When InHf4S8 (F-43m) is calculated with r2SCAN, the V/N is 23 Å3/atom.